Computed values

- rhombohedral La2Rh3Al [R-3m]: optB88-vdW density of states within about 0.4 eV of the Fermi energy 0.432 states/eV per atom
- monoclinic Mo4Al4B15C [Cm]: DFT-PBEsol density of states within about 0.4 eV of the Fermi energy 0.287 states/eV per atom
- V6FeIr [Pm-3]: DFT-HSE06 density of states within about 0.4 eV of the Fermi energy 0.464 states/eV per atom
- Fe4Al3B2 [P4/mmm]: DFT-r2SCAN density of states within about 0.4 eV of the Fermi energy 0.417 states/eV per atom
- tetragonal NbAgIn2 [P4/mmm]: sX-LDA density of states within about 0.4 eV of the Fermi energy 0.262 states/eV per atom
- monoclinic Sn3Ge2 [Cm], point defect In_Ge (next to 3 Ge and 1 Sn), 1 in 12: DFT-PBEsol density of states within about 0.4 eV of the Fermi energy 0.155 states/eV per atom
- TiMoPd6 [Pmm2]: optB88-vdW density of states within about 0.4 eV of the Fermi energy 0.684 states/eV per atom
- ZrTe [P-6m2], Ca substituting for Zr, 12.5% Ca: r2SCAN+SOC density of states within about 0.4 eV of the Fermi energy 0.542 states/eV per atom
- Co7Cu [Fm-3m], Zn substituting for Cu, 1 in 4: DFT-r2SCAN density of states within about 0.4 eV of the Fermi energy 0.889 states/eV per atom, spin polarization near EF -70.21 %, total spin moment per cell 51.34 Bohr magnetons, maximum site-projected spin moment 1.919 Bohr magnetons
- hexagonal ZrNiCuAl [P-6m2], point defect Hf_Zr (8-fold site), 1 in 8: DFT-PBEsol density of states within about 0.4 eV of the Fermi energy 0.567 states/eV per atom
- tetragonal NbMo3 [P4/mmm], point defect Ti_Nb, 1 in 8: DFT-HSE06 density of states within about 0.4 eV of the Fermi energy 0.429 states/eV per atom
- Sr3TaAl2O9 [P-3m1], Ca substituting for Sr (site 2 of 2), 1 in 9: DFT-HSE06 density of states within about 0.4 eV of the Fermi energy 0.290 states/eV per atom
- monoclinic Y4HfC3N2 [Cm]: TPSS density of states within about 0.4 eV of the Fermi energy 0.485 states/eV per atom
- Mg4Au2Sn [R-3m], In substituting for Sn, 1 in 4: OFR2 density of states within about 0.4 eV of the Fermi energy 0.338 states/eV per atom
- tetragonal La2Pd3AuAs4 [P-4m2], neutral point defect O_i, 30-atom cell: optPBE-vdW density of states within about 0.4 eV of the Fermi energy 0.355 states/eV per atom
- monoclinic NbW2MoSe8 [Cm]: rVV10 density of states within about 0.4 eV of the Fermi energy 0.319 states/eV per atom
- hexagonal Cu10Sn3 [P63/m], point defect Ni_Cu (site 2 of 4), 1 in 20: HSEsol (remark: doubtful) density of states within about 0.4 eV of the Fermi energy 0.187 states/eV per atom
- B1 indium arsenide, point defect Si_As, 12.5% Si: DFT-HSE06 density of states within about 0.4 eV of the Fermi energy 0.429 states/eV per atom
- orthorhombic Sr5MgZn2 [Fmmm], neutral point defect Mg_Zn, 32-atom cell: HISS density of states within about 0.4 eV of the Fermi energy 0.904 states/eV per atom
- Ti2Nb8Ge3Si3 [P1], neutral H interstitial, 32-atom cell: OFR2 density of states within about 0.4 eV of the Fermi energy 0.621 states/eV per atom
- Ca2IrB [R3m]: mBEEF density of states within about 0.4 eV of the Fermi energy 0.561 states/eV per atom
- B2 TiRu, point defect As_Ru, 1 in 16: DFT-r2SCAN density of states within about 0.4 eV of the Fermi energy 0.408 states/eV per atom
- hexagonal CaCuAs [P63/mmc], point defect Ge_As, 1 in 8: DFT-PBEsol density of states within about 0.4 eV of the Fermi energy 0.156 states/eV per atom
- tetragonal La2YGaN [P4/mmm]: DFT-r2SCAN density of states within about 0.4 eV of the Fermi energy 0.466 states/eV per atom